PtTa2Te5Se (Cm) | optB88-vdW (remark: doubtful: it includes the strain energy of another functional's geometry) | ΔHf: -0.37 eV atom⁻¹
CsInVCl6 (P312), (11-20) slab, thickness t = 13.0 Å | HSE06 (remark: not the ground state) | IP: 5.87 eV
MgZn2S2Se (Imm2) | PET-OMat-S (machine-learned potential) | polycrystalline shear modulus in the Voigt-Reuss-Hill approximation: 25.23 GPa | Young's modulus (Voigt–Reuss–Hill average): 66.29 GPa | νH: 0.314 | polycrystalline P-wave velocity: 5.012 km/s | transverse elastic wave velocity in the polycrystal: 2.610 km/s | elastic-constant Debye temperature TD: 309.0 K
Cd2HgS3 (Cmc21), (100) slab, thickness t = 18.6 Å | HSE06 | surface energy: 0.36 J m⁻²
BaCuBiTe3 (P21/m) | HSE06 | theoretical energy gap: 1.21 eV
PbGe5Se6 (P-62m) | optPBE-vdW (remark: doubtful: it includes the strain energy of another functional's geometry) | ΔHf: -0.14 eV atom⁻¹
MgCrF6 (R-3) | HSE06 | theoretical E_LUMO − E_HOMO: 3.096 eV | largest atomic spin magnetic moment: 1.730 Bohr magnetons
In3N2P (Imm2) | HISS | theoretical direct gap Eg,dir: 0.318 eV
Cs2BaI4 (C2/m), (010) slab, thickness t = 7.6 Å | HSE06 | CBM depth below vacuum: 1.96 eV
Mg6AuGa (I4/mmm) | PET-MAD-S 1.6 (machine-learned potential) (remark: without LO-TO splitting) | top zone-centre optical mode: 252 cm-1
Sn2Ge5Se3Te4 (P1), point defect Te_Sn⁰ (next to 1 Se and 5 Te), 28-atom host supercell | PBE0 | theoretical max. energy gap near EF: 0.504 eV | theoretical E_LUMO − E_HOMO: 0.504 eV
HfZr3S8 (P2/m) | rVV10 | ΔHf: -1.70 eV atom⁻¹
Y2RhSn (P21/m) | r2SCAN+D3(BJ) | DOS within ~0.2 eV of EF: 0.439 states/eV per atom
CuInHfO4 (Pmc21), point defect V_O⁰ (next to 2 Cu and 1 Hf), 28-atom host supercell | r2SCAN | average outward displacement of the defect's nearest neighbors: -0.368 angstrom | displacement d_max of the most displaced host atom: 0.564 angstrom
Cs2TaBr6 (P-3m1) | r2SCAN+SOC | V/N: 35.3 Å³/atom
TiPdZnAl (F-43m), (110) slab, thickness t = 4.4 Å | r2SCAN+SOC | theoretical energy gap: 0.00 eV
FePt3 (P4/mmm), point defect Mn_Fe, 1 of 8 replaced | PBEsol | substitutional energy: -0.46 eV
Ag3Zn3Al (P63/m), (0001) slab, thickness t = 8.9 Å | PBEsol | surface energy: 0.99 J m⁻²
RhCoAl2 (Fm-3m), point defect V_Rh⁰, 32-atom supercell, referenced to the pure elements | MS-B86bl | defect formation enthalpy ΔHf: 2.56 eV
Co2ZrSi2 (I4/mmm), Ge substituting for Co, 1 in 10 | r2SCAN | a-axis length: 3.719 angstrom | unit-cell parameter c: 9.756 angstrom | ⟨dNN⟩ (dopant site, 4-fold coordination): 2.397 angstrom | relative variation of the volume per atom: 1.606 %
SrWGaO5 (C2/c) | PBEsol (remark: without LO-TO splitting) | top zone-centre optical mode: 790 cm-1
c-boron nitride, point defect C_N, 1 of 27 replaced | PBEsol (remark: doubtful: the moment doesn't fit the electron count, so bands are partly filled on this k-mesh) | M_tot per cell: 0.706 Bohr magnetons | largest atomic spin magnetic moment: 0.115 Bohr magnetons
HgGaTeI, 2D sheet | HSE06 | theoretical max. energy gap near EF: 2.395 eV | theoretical E_LUMO − E_HOMO: 2.395 eV
Pd3Au4Cu (C2/m) | HSE06 (remark: doubtful: the average over energy may be far from the value at the Fermi level itself, and can even change the other way) | DOS within ~0.4 eV of EF: 0.256 states/eV per atom
Nb4O5 (P42/nmc), (001) surface, 4.8 Å film | PBEsol+DMFT | theoretical energy gap: 0.00 eV
RuWO5 (Pmma), (100) slab, thickness t = 5.8 Å | mBEEF | E_vac − EF: 4.95 eV
barium ruthenate (BaRuO3) (P63mc), point defect F_O, 5.56% F-doped | r2SCAN+SOC (remark: doubtful: the cells may differ in a second way, such as a distortion that only some of them made, so their differences needn't come from the stated change) | DOS within ~0.4 eV of EF: 0.502 states/eV per atom
K4ICl3 (Pm-3m) | PET-OMAD-S (machine-learned potential) | transverse elastic wave velocity in the polycrystal: 1.893 km/s | elastic-constant Debye temperature TD: 193.3 K
spinel CdIn2O4 (Fd-3m), Co substituting for In, 1 in 8 | PBEsol | theoretical E_LUMO − E_HOMO: 0.000 eV
mercury pyroantimonate pyrochlore, point defect V_O⁰ (2-fold site), 44-atom host supercell | PBEsol | DOS within ~0.4 eV of EF: 0.024 states/eV per atom
HfPt2Se3Te3 (Cm), 2D sheet, 1 ML | EV93 (remark: doubtful) | IP: 4.21 eV
Mg3WO6 (P21/c), vanadium on the tungsten site, 1 of 4 replaced | r2SCAN | theoretical max. energy gap near EF: 2.342 eV | theoretical E_LUMO − E_HOMO: 0.000 eV